Computed values

Crystal  Symmetry  Case  Method  Remark  Result
orthorhombic YGaTe2  Amm2  -  DFT-r2SCAN  doubtful: this method may have relaxed the cell to another structure than the given one  lowest optical phonon frequency at Γ (imaginary shown as negative) 52.04 cm-1
B2 CoAl  Pm-3m  +4.5% shear strain between [001] and [110]  DFT-PBEsol  -  lowest optical phonon frequency at Γ (imaginary shown as negative) 309.6 cm-1
rhombohedral ordered CdSe0.6Te0.4  R3m  +0.75% uniaxial strain along [0001]  DFT-r2SCAN  -  lowest optical phonon frequency at Γ (imaginary shown as negative) 21.36 cm-1
antiperovskite Mn3PtN  Pm-3m  -  DFT-r2SCAN  not the ground state  lowest optical phonon frequency at Γ (imaginary shown as negative) 133.7 cm-1
rhombohedral Ta2MoN3  R32  +2% uniaxial strain along [0001]  HISS  -  lowest optical phonon frequency at Γ (imaginary shown as negative) 168.1 cm-1
tetragonal In2PdNi  P4/mmm  +2.25% shear strain between [001] and [100]  DFT-r2SCAN  -  lowest optical phonon frequency at Γ (imaginary shown as negative) 50.94 cm-1
B1 calcium monotelluride  -  -2.4% biaxial strain in the (001) plane  DFT-PBEsol  -  lowest optical phonon frequency at Γ (imaginary shown as negative) 148.8 cm-1; κl,avg (300 K) 14.52 W m-1 K-1; lattice thermal conductivity κ⊥ (normal to c) at 300 K 16.70 W m-1 K-1; c-axis lattice thermal conductivity at 300 K 10.15 W m-1 K-1; orientation-averaged phonon thermal conductivity at 300 K for isotopically pure material 15.30 W m-1 K-1
TiFeNiSi2  I-4m2  -  DFT-PBEsol  -  lowest optical phonon frequency at Γ (imaginary shown as negative) 168.7 cm-1
trigonal LaPbSbO6  P312  -  DFT-PBEsol  -  lowest optical phonon frequency at Γ (imaginary shown as negative) 88.30 cm-1; mean electronic dielectric constant ε∞ 4.514; zero-frequency electronic refractive index (directional average) 2.125; birefringence n∥ − n⊥ relative to the optic axis -0.161
InGa5P5Sb  P3m1  +2.4% biaxial strain in the (0001) plane, other dimensions held  GFN1-xTB (tight binding)  -  lowest optical phonon frequency at Γ (imaginary shown as negative) 30.26 cm-1
trigonal Pt3S4Se2  P3m1  -  r²SCAN+rVV10  -  lowest optical phonon frequency at Γ (imaginary shown as negative) 26.63 cm-1
Mg2BN2Br  C2/c  -  DFT-PBEsol  -  lowest optical phonon frequency at Γ (imaginary shown as negative) 58.68 cm-1
trigonal TaNb3W2C3  P3m1  -  DFT-PBEsol  -  lowest optical phonon frequency at Γ (imaginary shown as negative) 60.60 cm-1; ρph(300 K) in the ab plane 19.92 μΩ·cm; c-axis ρe-ph at 300 K 19.88 μΩ·cm; λep 0.344; electron MFP at 300 K 7.785 nm
orthorhombic strontium hafnium oxide  Imma  on the lattice of SrPtO3  DFT-PBEsol  -  lowest optical phonon frequency at Γ (imaginary shown as negative) 112.9 cm-1
Ga2AlN3  P3m1  +1.5% uniaxial strain along [0001]  DFT-PBEsol  -  lowest optical phonon frequency at Γ (imaginary shown as negative) 121.2 cm-1; κl,avg (300 K) 120.4 W m-1 K-1; lattice thermal conductivity κ⊥ (normal to c) at 300 K 136.6 W m-1 K-1; c-axis lattice thermal conductivity at 300 K 88.11 W m-1 K-1; orientation-averaged phonon thermal conductivity at 300 K for isotopically pure material 132.9 W m-1 K-1
Mo3WO12  Cm  -2.4% biaxial strain in the (001) plane  DFT-r2SCAN  -  lowest optical phonon frequency at Γ (imaginary shown as negative) -118.3 cm-1
monoclinic La6AsP3Se2  C2  +2.4% biaxial strain in the (100) plane, other dimensions held  PET-OMat-S (machine-learned potential)  -  lowest optical phonon frequency at Γ (imaginary shown as negative) 83.29 cm-1
tetragonal Mg3Cd2ZnSe6  P-4m2  -  DFT-r2SCAN  -  lowest optical phonon frequency at Γ (imaginary shown as negative) 35.12 cm-1; κl,avg (300 K) 6.383 W m-1 K-1; lattice thermal conductivity κ⊥ (normal to c) at 300 K 7.471 W m-1 K-1; c-axis lattice thermal conductivity at 300 K 4.205 W m-1 K-1; orientation-averaged phonon thermal conductivity at 300 K for isotopically pure material 6.642 W m-1 K-1
rhombohedral BaPt3  R-3m  -  DFT-PBEsol  -  lowest optical phonon frequency at Γ (imaginary shown as negative) 25.68 cm-1; ρph(300 K) in the ab plane 10.00 μΩ·cm; c-axis ρe-ph at 300 K 155.5 μΩ·cm; λep 0.347; electron MFP at 300 K 10.09 nm
trigonal GeScSbSe  P3m1  -  SevenNet-l3i5+D3(BJ) (machine-learned potential)  -  lowest optical phonon frequency at Γ (imaginary shown as negative) -30.28 cm-1
trigonal Cd2HgZnTe4  P3m1  +4.5% shear strain between [0001] and [11-20]  PET-OMAD-S (machine-learned potential)  -  lowest optical phonon frequency at Γ (imaginary shown as negative) 18.86 cm-1
Cs2GeP2  Ibam  -  PET-MAD-S 1.6 (machine-learned potential)  -  lowest optical phonon frequency at Γ (imaginary shown as negative) 40.26 cm-1
AgIn2  Fm-3m  -  DFT (LDA)  -  lowest optical phonon frequency at Γ (imaginary shown as negative) 111.9 cm-1
monoclinic InAlPSb  P21/m  -  DFT-HSE06  -  lowest optical phonon frequency at Γ (imaginary shown as negative) 26.47 cm-1